{"formula": "Sc-Co-Au compound Sc4Co2Au", "sg": "R-3m", "xc": "PET-OMat-S (machine-learned potential)", "minimum optical phonon frequency ω_min at the Γ point (imaginary modes negative) [cm-1]": 102.0}
{"formula": "LaSeO3F", "sg": "P21/m", "xc": "PBEsol", "minimum optical phonon frequency ω_min at the Γ point (imaginary modes negative) [cm-1]": 36.44}
{"formula": "Sr2CaGa2Ge2", "sg": "Immm", "xc": "PBEsol", "minimum optical phonon frequency ω_min at the Γ point (imaginary modes negative) [cm-1]": 51.96}
{"formula": "Ag4SiSe4", "sg": "Cm", "xc": "MACE-MPA-0 (machine-learned potential)", "minimum optical phonon frequency ω_min at the Γ point (imaginary modes negative) [cm-1]": 31.20}
{"formula": "Ni-Al compound Ni4Al", "sg": "Imma", "xc": "PBEsol", "minimum optical phonon frequency ω_min at the Γ point (imaginary modes negative) [cm-1]": -39.89}
{"formula": "Pd8CuIn2", "sg": "C2/m", "xc": "PBEsol", "minimum optical phonon frequency ω_min at the Γ point (imaginary modes negative) [cm-1]": 77.79}
{"formula": "La-Zn-In compound La2Zn2In", "sg": "P4/mbm", "xc": "PBEsol", "minimum optical phonon frequency ω_min at the Γ point (imaginary modes negative) [cm-1]": 47.16}
{"formula": "La3Au4Sn2", "sg": "C2/m", "xc": "PBEsol", "minimum optical phonon frequency ω_min at the Γ point (imaginary modes negative) [cm-1]": 29.82}